First-principles data

Crystal & Symmetry & Case & Method & Remark & Result & expt. \\
\hline
silver thiophosphate & Pmn2$_{1}$, #31 & (100) biaxial strain, ε = -1% & PBEsol & doubtful & mean electronic relative permittivity 7.898; long-wavelength refractive index (mean over directions) 2.810 & - \\
Cu$_{5}$Ti & F-43m, #216 & - & EAM (force field) & - & longitudinal speed of sound in a polycrystal 4.707 km/s; transverse speed of sound in a polycrystal 2.498 km/s; elastic Debye temperature 352.3 K & - \\
CuZr$_{2}$Sb$_{3}$ & P-4m2, #115 & - & SCAN & - & formation energy -0.53 eV per atom & - \\
KMgPCl6 & P312 & +1.2% biaxial strain in the (10-10) plane & r2SCAN & - & energy relative to the unstrained cell 0.568 meV/atom; mean in-plane stress, positive in tension 0.273 GPa & - \\
Cd$_{2}$ZrY & P4/mmm, #123 & - & r2SCAN & - & calculated band gap 0.00 eV & - \\
HgAg$_{2}$GeTe$_{4}$ & I-4, #82 & (001) biaxial strain, ε = -0.75% & PBEsol & - & lowest optical phonon at the zone centre (negative if imaginary) 23.39 cm⁻¹ & - \\
Pt$_{2}$HfS$_{3}$Se$_{3}$ & Cm, #8 & - & r²SCAN+D3(BJ) & - & electron effective mass 0.46 electron masses & - \\
zinc oxide & P3m1, #156 & - & GW (G0W0 from HSE06) & - & calculated smallest direct gap 3.060 eV & ZnO (P63mc): band gap = 3.2 eV (300 K) \\
half-Heusler HfPtGe & F-43m & - & GLLB-SC & - & calculated band gap 1.42 eV & - \\
Pd$_{2}$LaBaAs$_{2}$ & P-3m1, #164 & - & PBEsol & doubtful & Drude plasma energy (along c) 0.647 eV; resistivity times mean free path, ρλ (along c) 689.6 10⁻¹⁶ Ω m² & - \\
InSbCl$_{6}$ & P312, #149 & - & BEEF-vdW & without LO-TO splitting & highest zone-center phonon 247 cm⁻¹ & - \\
Tl$_{2}$GeS & I-42d, #122 & - & SG4 & - & formation energy 0.12 eV per atom & - \\
Rb2CP2 & C2/m & - & rSCAN & - & volume 32.8 Å³ per atom & - \\
PbRaSO$_{6}$ & P312, #149 & - & PET-MAD-S 1.6 (machine-learned potential) & - & bulk modulus 93 GPa & - \\
La$_{2}$SSe$_{2}$ & Immm, #71 & - & PBEsol & doubtful & hole mass (harmonic mean over directions) 0.483 m_e & - \\
BaRu2Sn & R-3m & - & SCAN+rVV10 & - & density of states within about 0.2 eV of the Fermi level 0.549 states/eV per atom; mean Fermi velocity 4.294 10⁵ m/s; spin polarisation near the Fermi level 36.81 %; largest spin moment on one atom 0.760 μB & - \\
ordered Mg$_{0.5}$Cd$_{0.5}$S & R3m, #160 & (0001) biaxial strain, ε = +1.5% & r2SCAN & - & volume 24.4 Å³ per atom & - \\
ordered Mg$_{0.5}$Zn$_{0.5}$Se & I-42d, #122 & - & PBEsol on HSE06 bands+SOC & - & electron mobility at 300 K (mean over directions) 430.8 cm²/(V s); electron mobility at 300 K (in the basal plane) 432.4 cm²/(V s); electron mobility at 300 K (along c) 427.7 cm²/(V s); hole mobility at 300 K (mean over directions) 32.29 cm²/(V s); hole mobility at 300 K (in the basal plane) 31.97 cm²/(V s); hole mobility at 300 K (along c) 32.94 cm²/(V s) & - \\
RbY2TlS4 & P-6m2 & - & HSE06 & - & calculated smallest direct gap 3.689 eV; hole mass (harmonic mean over directions) 0.973 m_e & - \\
NaCd2GaSe4 & I-42m & - & rev-vdW-DF2 & - & electron effective mass 0.11 electron masses & - \\
ordered Cd$_{0.6}$Zn$_{0.4}$S & R3m, #160 & - & PBEsol & doubtful & lattice thermal conductivity along the c axis at 300 K 5.668 W/(m K) & - \\
SnZrCu & P6$_{3}$mc, #186 & - & r2SCAN & - & volume 18.8 Å³ per atom & - \\
GaCu$_{3}$Mg$_{4}$ & P4/mmm, #123 & - & PBEsol & - & bulk modulus 69 GPa & - \\
SrGe2Cl6 & C2/m & - & r²SCAN+rVV10 & - & formation energy -1.53 eV per atom & - \\